When a (001)-oriented surface of Fe3Si4 (C2/m) (13.3 Å film) is calculated with SevenNet-l3i5 (machine-learned potential), the surface energy γ is 2.2 J/m².

When dipotassium pentaselenide (C2/m) is calculated with GW (G0W0@r2SCAN), the calculated Eg (direct) is 2.116 eV.

When Ge4NiPd3Pt4 (I-42m) is calculated with PET-OMat-S (machine-learned potential) (remark: doubtful: the cell and its end members may not have kept one structure), the excess enthalpy over a mechanical mixture of P4/nmm PtNiGe and P4/nmm PtPdGe is 9.372 meV atom⁻¹.

We ran GGA-PBEsol on At2Cl2Cs2Pb (I4/mmm) (remark: without LO-TO splitting) and found that its maximum zone-center phonon frequency (no LO-TO splitting) is 132 1/cm.

We ran r²SCAN on a (110)-oriented surface of AlIr2SbTa2 (I-42d) (10.7 Å film) and found that its mean distance to the closest neighbouring atom is 2.565 Å, its film thickness measured between the outermost atomic centers is 9.206 Å and its minimum nearest-neighbour distance is 2.487 Å.

We ran rSCAN on RuTe2Zr6 (P-62m) and found that its near-Fermi-level density of states (DOS, window half-width ≈ 0.4 eV) is 0.749 states/eV per atom.

When the (001) surface of ZrSnO4 (C2/c) (7.6 Å film) is calculated with HSE, the surface energy γ is 1.1 J/m².

We ran HISS on Al8CuGd2Ge4Pt (C2/m) and found that its near-Fermi-level density of states (DOS, window half-width ≈ 0.4 eV) is 0.145 states/eV per atom, its spin polarisation of the electronic states near the Fermi level is 12.58 % and its highest spin moment of any atom is 7.116 μ_B.

When a (001)-oriented surface of IrLaO4 (P2_1/c) (3.7 Å film) is calculated with r2SCAN+rVV10, the electron affinity is 3.9 eV.

We ran HSE on C3N6Sc2 (C2/m) and found that its calculated widest DOS gap near the Fermi level EF is 2.901 eV and its calculated HOMO-LUMO gap is 2.901 eV.

We ran PET-MAD-S 1.6 (machine-learned potential) on Ge substituting for Sn in A15 V3Sn (Pm-3n) (1 in 8) and found that its substitution energy E_sub is -1.1 eV.

When a (100)-oriented surface of NiPt3 (I4/mmm) (5.7 Å film) is calculated with r²SCAN, the near-Fermi-level density of states (DOS, window half-width ≈ 0.2 eV) is 1.144 states/eV per atom, the spin polarisation of the electronic states near the Fermi level is -36.83 % and the highest spin moment of any atom is 1.059 μ_B.